Simulation summary

r2SCAN on HSE06 geometries gives Hf on Al's site next to a vacancy of Al in α-Al2O3 (R-3c) (charge +2, spin 2, about C1 symmetry, nucleus: O with 3 Al at 1.89 to 1.96 Å, 3.22 Å from the atom with the most spin) (remark: the ground state is unsure) a quadrupole coupling eQVzz/h of ¹⁷O of -12.0 MHz and a net spin on the atom (in its Voronoi cell) of 0.742 electrons. r2SCAN on HSE06 geometries predicts that Mg on Hf's site in HfO2 (Pca21) (charge -1, spin 1/2, about C1 symmetry, nucleus: O with 3 Hf at 2.05 to 2.14 Å, 2.83 Å from the atom with the most spin) (remark: this charge is never the stable one; the electron may be partly the host's own) has a quadrupole coupling eQVzz/h of ¹⁷O of -1.19 MHz and a net spin on the atom (in its Voronoi cell) of 0.019 electrons. r2SCAN on HSE06 geometries predicts that an aluminum–chlorine defect pair (AlZr–ClO) in monoclinic zirconia (P2₁/c, No. 14) (charge +1, spin 1/2, on the O site with 3 Zr at a mean 2.09 Å, about C1 symmetry, nucleus: O with 3 Zr at 2.06 to 2.17 Å, 2.65 Å from the atom with the most spin) (remark: this charge is never the stable one; the sign means little, as η is near 1) has a quadrupole coupling eQVzz/h of ¹⁷O of -0.96 MHz.